Cu3Sn(0001) surface (space group #194), d_slab = 8.4 Å by r²SCAN → E_surf 1.02 J m-2
Mg5Se2Te3(100) surface (space group #12), d_slab = 4.6 Å by r²SCAN → E_surf 0.31 J m-2
Li2AgSn(110) surface (space group #225), d_slab = 8.9 Å by LDA → E_surf 0.69 J m-2
Ti4O5(100) surface (space group #87), d_slab = 6.6 Å by GGA-PBE → E_surf 1.25 J m-2
CsSbO2(001) surface (space group #15), d_slab = 9.4 Å by LAK (remark: doubtful: it includes the strain energy of another functional's geometry) → E_surf 0.31 J m-2
Li3Au (space group Fm-3m), (110) surface, 13.2 Å film by GGA-PBE (remark: doubtful: it includes the strain energy of another functional's geometry) → E_surf 0.61 J m-2
GaAl3N4(11-20) surface (space group #166), d_slab = 5.8 Å by GGA-PBE → E_surf 2.51 J m-2
wurtzite CdTe(10-10) surface (space group #186), d_slab = 4.0 Å by PET-OMat-S+D3(BJ) (machine-learned potential) → E_surf 0.31 J m-2